Calculated properties

Compound; Symmetry; Theory; Birefringence Δn; Refractive index
La2Si3O9; P63/m; r2SCAN, of the electrons alone, at long wavelengths; 0.010; 1.726